Computed values

| Compound | Symmetry | Case | Method | Remark | Result |
|---|---|---|---|---|---|
| monoclinic indium gallium zinc oxide | P2/m, No. 10 | H_i–F_i center, Ga and Zn ordered in rows, charge +1, spin 1/2, about C1 symmetry, nucleus: In with 6 O at 2.15 to 2.26 Å, 3.16 Å from the atom with the most spin | r²SCAN on HSE06 geometries | a lower, rearranged state exists; the isotropic part lacks core polarization | isotropic ¹¹⁵In hyperfine coupling a -12.9 MHz; axial ¹¹⁵In hyperfine coupling b (A∥ = a + 2b) -0.22 MHz |
| methylated amorphous SiO2 with 2.8 Si-CH3/nm² and 1.4 OH/nm² (model of SiOCH) | - | reaction C-H* + RuO4 → C-(RuO4·H)* at a full inhibitor layer of butyl(dimethylamino)dimethylsilane (bound by SiMe2(nBu)(NMe2) + H* → SiC6H15* + C2H7N; 0.7 per nm²), 10 Pa gas pressure, 1.45 nm² cell | transition-state theory on optB88-vdW//r²SCAN+rVV10 | not checked against measurements; one patch of a glass that a learned potential made; the slab may have a lower form; with estimated vibrations | log10 of the rate constant of the reaction from the adsorbed state in s⁻¹ (250 °C) -0.2 |